First-principles data

At the RPBE//r2SCAN+rVV10 level, the reaction H(g) + NH2* → NH* + H2(g) (abstraction by a radical) at a surface Si atom on 3C-SiC(001)-2×1 with H on all other surface sites (Si-H at a neighbouring site, 1.52 nm² periodic surface cell) (remark: r2SCAN+rVV10 missed its lab check on barriers; an electron probably moves on adsorption; the surface has already gained unpaired spins) shows a forward reaction barrier from the adsorbed state of 0.92 eV.
At the rev-vdW-DF2//r2SCAN+rVV10 level, the reaction NMe2* → NMe* + CH3* (ligand's decomposition on a metal; following HNMe2 → NMe2* + H) on bare Cu(111) facet (A = 0.88 nm² per surface cell) (remark: not checked against measurements) shows a ΔE‡ of 1.74 eV and an Ea,rev of 1.28 eV.
At the rev-vdW-DF2//r2SCAN+rVV10 level, the ligand transfer F* + B(CH3)3 → CH3* + BF(CH3)2, which hands CH3 to a top Zr atom (originally bonded to 6 F) on β-ZrF4(-111) (1.80 nm² cell) (remark: r2SCAN+rVV10 missed its lab check on barriers; a lower path may exist) shows an intrinsic barrier from the adsorbed state of 1.06 eV, a saddle-point energy relative to the separated reactants of 0.80 eV, a reverse activation barrier relative to the adsorbed products of 0.23 eV and an overall barrier including desorption (largest rise from any state to a later one) of 1.14 eV.
According to RPBE//r2SCAN+rVV10, the reaction O-H* + LaCp3 → O-La(C5H5)2* + CpH (first ligand exchange) on hydroxylated hexagonal La2O3(0001) surface with 10.0 OH/nm² (A = 1.20 nm² per surface cell) (remark: r2SCAN+rVV10 missed its lab check on barriers; a barrierless path may exist; a higher saddle may lie on the way) has a forward reaction barrier from the adsorbed state of 0.82 eV, a ΔETS with reactants at infinite separation as reference of 0.89 eV, an Ea,rev (from adsorbed products) of 0.40 eV and an overall energy barrier including desorption (largest rise from any state to a later one) of 0.89 eV.
According to RPBE//r2SCAN+rVV10, the reaction O-H* + SnBr4 → O-SnBr3* + HBr (first ligand exchange) on hydroxylated m-HfO2(-111) with 2.3 terminal and 2.3 bridging OH per nm² (in-plane supercell area of 1.31 nm²) (remark: r2SCAN+rVV10 missed its lab check on barriers; a lower path may exist) has an activation energy, greatest rise from a minimum to a saddle point of 1.36 eV, a saddle-point energy relative to the reactant asymptote of 1.44 eV, an activation energy of the back reaction from an intermediate of 0.89 eV and an overall energy barrier including desorption (largest rise from any state to a subsequent one) of 1.44 eV.
At the r2SCAN+rVV10 level, the reaction GeH2* → Ge* + H2(g) (elimination from an adsorbed fragment; the group's H leaves with one of its own H atoms) bridging the two atoms of one dimer (Ge and Ge) on otherwise H-terminated Ge(001)-(2×1) (A = 2.56 nm² per surface cell) (remark: not checked against measurements; the surface rearranged as it relaxed) shows a ΔE‡ of 1.13 eV and an Ea,rev (from adsorbed products) of 0.43 eV.
According to HSE06-D3(BJ)//r2SCAN+rVV10 with a ωB97M-V cluster correction, the etch step (*Si)2(*SiH)Si(NH2) + HBr(g) → (*Si)2(*SiH)SiBr + NH3(g) (HBr replacing NH2) on Si(100)-2×1 with each dimer capped by one NH2 and one H and all NH2 aligned along one side of the row (simulation cell of 1.18 nm²) (remark: r2SCAN+rVV10 missed its lab check on barriers; a higher saddle may lie on the way; a lower path may exist; the saddle covers only a later part of the step) has a ΔE‡ relative to the adsorbed reactants of 0.45 eV and a saddle-point energy relative to the separated-reactant asymptote of -0.57 eV.
At the r2SCAN+rVV10 level, the etch step (*N)3Si(NH2) + HCl(g) → (*N)2SiCl(NH2) + *NH (HCl breaking the Si-N back bond) on amorphous Si3N4 with 4.3 NH2 and 4.3 NH per nm² (at a site where one Si atom starts bonded to N at 1.73, N at 1.73, N at 1.79, N at 1.79 Å, 1.16 nm² cell) (remark: this method missed its lab check on barriers; a higher saddle may lie on the way; its edge-sharing tetrahedra may be unusually reactive; one patch of a glass that a learned potential made; one site of one small amorphous model; the saddle covers only a later part of the step; the surface is metastable, as it has a lower form) shows an intrinsic barrier from the adsorbed state of 1.69 eV and a saddle-point energy relative to the separated reactants of 0.35 eV.
According to ωB97M-V//r2SCAN+rVV10 with a CCSD(T) cluster correction, the reaction O-H* + O-SiF3* → (O)2SiF2* + HF (later ligand exchange; following O-H* + SiF4 → O-SiF3* + HF; the grafted Si is bonded to one O of the surface) on amorphous SiO2 with 4.1 OH/nm² (A = 1.45 nm² per surface cell) (remark: r2SCAN+rVV10 missed its lab check on barriers; a higher saddle may lie on the way; one patch of a glass that a learned potential made) has a ΔE‡ of 1.10 eV and an Ea,rev (from adsorbed products) of 0.72 eV.
At the rev-vdW-DF2//r2SCAN+rVV10 level, the reaction SiHCl3(g) + H* → SiHCl2* + HCl(g) (exchange with a surface group; the molecule's Si atom gives one of its own H atoms to the leaving group, and takes the surface's) at a surface Sn atom next to Ge on hydrogen-covered germanium (001) 2×1 surface (A = 2.56 nm² per surface cell) (remark: not checked against measurements) shows an activation energy from an intermediate of 1.60 eV, a ΔETS with reactants at infinite separation as reference of 1.24 eV, an Ea,rev (from adsorbed products) of 1.04 eV and an overall energy barrier including desorption (largest rise from any state to a later one) of 1.60 eV.
At the r2SCAN on r2SCAN+rVV10 geometries level, the reaction Zn-O + CH3OH → Zn-OCH3 + H-O of one molecule with one Zn-O bond in InGaZnO4 (amorphous) (at the bond giving the lowest saddle point located) (remark: barely checked against measurements; a learned potential made the glass; probably about 0.2 eV too low, to judge by coupled cluster on molecules; the search is unsure in glasses with a metal; the molecule may have easier ways to react; a higher saddle may lie on the way; includes the molecule's move from another atom, where it may react more easily) shows an activation energy relative to the molecule's lowest-energy state next to the bond of 0.02 eV.
According to HSE06-D3(BJ)//r2SCAN+rVV10, the reaction Si2H6(g) → SiH3* + SiH3* (dissociative adsorption; SiH3 goes to the In atom and SiH3 to the P atom) at two top atoms that face each other across a trough (bare In and bare P) on bare InP(110) (in-plane supercell area of 1.47 nm²) (remark: r2SCAN+rVV10 missed its lab check on barriers) has a barrier height ΔE‡ referenced to the adsorbed reactant state of 0.81 eV, a saddle-point energy relative to the reactant asymptote of 0.01 eV, an Ea,rev of 0.86 eV and an overall Ea (max. rise from any state to a later state) of 0.81 eV.